## an extra Li atom in amorphous W4N, relaxed from the largest voids, mean over sites
RPBE on r²SCAN geometries results
remark: not checked against measurements; a learned potential made the glass
solution energy (against bulk Li): 0.25 eV